Calculated properties

With PBEsol, we obtain for BaAgInSn2 (space group Imm2) a volume of 28 Å³/atom.
With PBEsol, we obtain for SrMn<sub>2</sub>H<sub>6</sub> (space group P6/mmm) (remark: without LO-TO splitting) a highest Γ-point phonon frequency of 1333 cm⁻¹.
With r2SCAN, we obtain for In3GaP2Sb2 (space group C2) (+3% biaxial strain in the (100) plane) a strain energy of 12.45 meV/atom and an avg. in-plane stress (+ = tension) of 2.256 GPa.
With PET-MAD-S 1.6 (machine-learned potential), we obtain for BaCd<sub>2</sub>AgGe (space group I4mm) a min. optical phonon freq. at Γ (imag. as negative) of 68.66 cm⁻¹.
Calculations on Lu2O2Se (space group P-3m1) with r2SCAN+D3(BJ) yield a mean electronic dielectric constant ε<sub>∞</sub> of 5.253, a static refractive index n(0) averaged over directions of 2.292 and a birefringence (n<sub>e</sub> − n<sub>o</sub>) of -0.007.
Calculations on AgTaSe<sub>3</sub> (space group Cmcm) with PBEsol yield a ΔH<sub>f</sub> of -0.5 eV atom⁻¹.
Calculations on BSiGeP (space group Cc) with MACE-MPA-0 (machine-learned potential) yield a VRH shear modulus G of 51.51 GPa, a modulus of elasticity (Hill average) of 134.2 GPa, a highest phonon frequency at q = 0 for the cell used in the calculation of 494.5 cm⁻¹, an alloy formation enthalpy from the I-42d parent compounds BSi<sub>2</sub>P and BGe<sub>2</sub>P of -5.163 meV/atom, an isotropic Poisson ratio (VRH) of 0.302 and a Vickers hardness (empirical model) of 7.778 GPa.
Calculations on Sn<sub>4</sub>Ge<sub>3</sub>Pb<sub>3</sub> (space group R3m) with r2SCAN yield a density of 6.546 g/cm³, an average nearest-neighbour interatomic distance of 2.716 Å, a lattice parameter a of 4.541 Å, a cell parameter along the c axis of 56.01 Å and a mean Pb–neighbor distance (4 nearest neighbors) of 2.848 Å.
With DD-RSH-CAM, we obtain for ZnAlNO (space group Pmc2<sub>1</sub>) a calculated smallest direct gap of 5.000 eV.
Calculations on LaRu<sub>2</sub>P<sub>2</sub> (space group I4/mmm) with PBEsol yield a ΔH<sub>f</sub> of -1.1 eV atom⁻¹.
With HISS, we obtain for TaPd (space group P4/nmm) (+0.8% [100] uniaxial strain) a min. optical phonon freq. at Γ (imag. as negative) of 142.5 cm⁻¹.
With BEEF-vdW, we obtain for Pd<sub>4</sub>Au (space group Fmmm) a volume of 16 Å³/atom.
With optB88-vdW, we obtain for Sn<sub>6</sub>SiC (space group P3m1) a volume of 30 Å³/atom.
With r2SCAN, we obtain for Cu<sub>2</sub>HgGeSe<sub>2</sub>Te<sub>2</sub> (space group Fmm2) (+1.6% (010) biaxial strain, out-of-plane dimension fixed) an average nearest-neighbour interatomic distance of 2.532 Å, a distance from tellurium to the closest atom in its first coordination shell of 2.584 Å and a d<sub>max</sub> from Te to its first coordination shell of 2.812 Å.
Calculations on HfTiZnIn (space group P4mm) with PET-OMat-S (machine-learned potential) (remark: without LO-TO splitting) yield a highest Γ-point phonon frequency of 214 cm⁻¹.
With PBEsol, we obtain for ZrGeO4 (space group Cmmm) a calculated energy gap of 1.4 eV.
Calculations on YPdP (space group P63/mmc) with PET-OMat-S (machine-learned potential) yield a volume of 19 Å³/atom.
Calculations on BaAgSi (space group P6<sub>3</sub>/mmc) (at the lattice parameters of BaCuSi) with PBEsol yield a ρ<sub>ab</sub> (phonon-limited, 300 K) of 27.42 μΩ·cm, a ρ<sub>ph</sub>(300 K) along c of 158.5 μΩ·cm, an e-ph coupling constant of 0.670 and an electron mean free path (EMFP) at 300 K of 3.930 nm.
Calculations on MgScAgNi (space group F-43m) with PBEsol yield a min. optical phonon freq. at Γ (imag. as negative) of 95.17 cm⁻¹, an e-ph coupling constant of 0.345 and an electron mean free path (EMFP) at 300 K of 6.957 nm.
With r2SCAN, we obtain for Zr4AlC2P (space group P-6m2) a volume of 17 Å³/atom.
With r2SCAN, we obtain for TiFeCoSi (space group F-43m) a calculated energy gap of 0.0 eV.
Calculations on CuCdAlS<sub>3</sub> (space group Cm) (+2% (001) biaxial strain, out-of-plane dimension fixed) with r2SCAN yield a min. optical phonon freq. at Γ (imag. as negative) of 62.94 cm⁻¹.
With HSE06+D3(BJ), we obtain for TeAsBr (space group P3m1) a C13 of 18.01 GPa, a C33 of 45.12 GPa, a C44 of 19.50 GPa and an isotropic Poisson ratio (VRH) of 0.233.
With HSE06+D3(BJ), we obtain for MgNbVO2F8 (space group Cm) a volume of 15 Å³/atom.
With r2SCAN+D3(BJ)-ATM+SOC, we obtain for CsYSeTe (space group R3m) an electron effective mass of 0.47 m0.
With PBEsol, we obtain for CuIr3 (space group Cmmm) a ΔH<sub>f</sub> of 0.2 eV atom⁻¹.
With LDA+U, we obtain for BaSrZn<sub>2</sub>O<sub>2</sub>S<sub>2</sub> (space group P3m1) a mean electronic dielectric constant ε<sub>∞</sub> of 4.906, a static refractive index n(0) averaged over directions of 2.215 and a birefringence (n<sub>e</sub> − n<sub>o</sub>) of -0.210.
Calculations on BaHgAsH (space group P4/nmm) with PBEsol yield a min. optical phonon freq. at Γ (imag. as negative) of 41.44 cm⁻¹.
With HISS, we obtain for Pb<sub>2</sub>Cl<sub>5</sub>F (space group I4mm) a harmonic mean of the directional hole effective masses of 0.799 m0.
Calculations on CsRbOsO4 (space group I-4) with MACE-MPA-0 (machine-learned potential) yield a VRH shear modulus G of 3.15 GPa, a modulus of elasticity (Hill average) of 8.94 GPa, a C11 of 34.43 GPa, a C12 of 14.25 GPa, a C13 of 11.36 GPa and a C33 of 22.54 GPa.
With PBEsol, we obtain for Mg<sub>2</sub>NbPd<sub>3</sub> (space group P4/mmm) (biaxial ε<sub>∥</sub> = +1%, (100) plane) (remark: without LO-TO splitting) a highest Γ-point phonon frequency of 283 cm⁻¹.
Calculations on In<sub>5</sub>Ga<sub>2</sub>As<sub>3</sub>Bi<sub>4</sub> (space group R3m) with PBEsol yield an average DOS within approximately ±0.4 eV of the Fermi level of 0.146 states/eV per atom, a VRH shear modulus G of 17.69 GPa, a modulus of elasticity (Hill average) of 46.71 GPa, a C11 of 68.23 GPa, a C12 of 31.52 GPa and a C13 of 28.03 GPa.